| Compound | Symmetry | Case | Method | Remark | Result | expt. |
|---|---|---|---|---|---|---|
| PbGeC2 | P-4m2 | - | optB88-vdW | - | formation enthalpy 0.99 eV per atom | - |
| Al1 P1 | P-6m2 | - | DFT-r2SCAN | - | formation enthalpy -0.13 eV per atom | Al1 P1 (zinc blende, F-43m): formation enthalpy -167 kJ/mol, or -0.865 eV/atom (298 K) |
| N5 Nb1 Zr4 | R-3m | - | rev-vdW-DF2 | - | density of states N(E) averaged over approximately E_F ± 0.2 eV 0.334 states/eV per atom | - |
| Zn2STe | P3m1 | - | DFT-PBEsol | - | mean atomic volume 23.4 Å³ per atom | - |
| Al1 Ga3 O6 | Cm | - | DFT (LDA) | doubtful: it includes the strain energy of another functional's geometry | formation enthalpy -2.51 eV per atom | - |
| Hf2Se3Te | P-3m1 | - | PBE+D3(BJ) | doubtful | density of states N(E) averaged over approximately E_F ± 0.4 eV 0.183 states/eV per atom | - |
| Hf1 Si4 Ti1 V2 | Pmmm | - | optB88-vdW | - | density of states N(E) averaged over approximately E_F ± 0.2 eV 0.581 states/eV per atom | - |
| ZrTi2SnTe8 | C2/m | -0.75% uniaxial strain along [010] | PBE+D3(BJ) | - | mean atomic volume 28.0 Å³ per atom | - |